Simulation summary

monoclinic HfO2, P incorporated on the Hf sublattice (P(Hf)), M_tot = 1 μ_B at q = 0, M_tot = 0 μ_B at q = -1; DFT-HSE06 (remark: one charge is never the lowest (negative U); such barriers missed their lab check, and real ones can be far lower); classical electron capture barrier at charge 0 from the configuration coordinate diagram 0.53 eV; Marcus barrier height for electron trapping at the defect with charge 0 0.59 eV